Calculated properties

crystal & symmetry & system & theory & result \\
\hline
Hf2Sn2S3Se5 & Pm & substitutional chlorine on the selenium site (Cl_Se) (site 2 of 5), 1 of 10 replaced & r²SCAN+D3(BJ) & lattice constant a 6.550 Å; lattice constant b 3.733 Å; lattice constant c 12.20 Å; mean distance from the doped site to its 3 nearest neighbours 2.742 Å; change in volume per atom 0.098 % \\
δ′-Ti2N & - & substitutional carbon on the nitrogen site (C_N), with 25% carbon & GGA-PBEsol & density of states within about 0.4 eV of the Fermi level 0.508 states/eV per atom \\
γ′-TiCo3 & - & substitutional molybdenum on the titanium site (Mo_Ti), 1 of 8 replaced & GGA-PBEsol & substitution energy 0.39 eV \\
GaSe & - & neutral selenium-site vacancy (V_Se) in a sheet, gallium-rich, 64 atoms/cell & GGA-PBE & formation energy 1.50 eV \\
cubic In2Ge2O7 & - & neutral germanium-site vacancy (V_Ge), supercell size: 44 atoms & r²SCAN & net spin moment of the cell 4 μB; largest spin moment on one atom 0.576 μB \\
MgZn2O3 & Imm2 & (0 1 0) facet, 14.5 Å thin film & SevenNet-0 (machine-learned potential) & surface energy 0.92 J/m2 \\
h-TiAl2 & - & (0 1 0) facet, 6.0 Å thin film & optB88-vdW & density of states within about 0.2 eV of the Fermi level 0.414 states/eV per atom \\
Zr2CS MAX phase & - & substitutional nitrogen on the sulfur site (N_S), 1 of 8 replaced & GGA-PBEsol & substitution energy 1.65 eV \\